Computed values

- rhombohedral BaGaPdSr [R3m], at p = 2 GPa: r2SCAN meta-GGA (remark: without LO-TO splitting) highest zone-center phonon 190 cm-1
- trigonal As<sub>4</sub>GeSTe<sub>6</sub> [P-3m1]: r2SCAN+rVV10 (remark: without LO-TO splitting) highest zone-center phonon 237 cm-1
- orthorhombic Pt<sub>2</sub>Ta [Cmcm], +3% [001]/[100] shear strain: HSE06 hybrid DFT (remark: without LO-TO splitting) highest zone-center phonon 185 cm-1
- orthorhombic Ge<sub>3</sub>Si<sub>6</sub>Sn [Imm2], biaxially strained by -3% in the (100) plane: r2SCAN meta-GGA (remark: doubtful: differences from other cells or methods may come from unequal k-meshes, smearings or other settings; without LO-TO splitting) highest zone-center phonon 510 cm-1
- monoclinic GaN<sub>2</sub>Y [P2/m]: PET-MAD-S 1.6 (machine-learned potential) (remark: without LO-TO splitting) highest zone-center phonon 728 cm-1
- monoclinic BaO<sub>7</sub>Si<sub>2</sub>Zr [C2]: r2SCAN+D3(BJ) (remark: without LO-TO splitting) highest zone-center phonon 982 cm-1
- tetragonal Al<sub>3</sub>PdSr [I4mm], +1.12% [001]/[110] shear strain: DFT (PBEsol) (remark: without LO-TO splitting) highest zone-center phonon 312 cm-1
- tetragonal AgGaHg<sub>2</sub>S<sub>4</sub> [I-42m], biaxially strained by +2% in the (001) plane: r2SCAN meta-GGA (remark: without LO-TO splitting) highest zone-center phonon 332 cm-1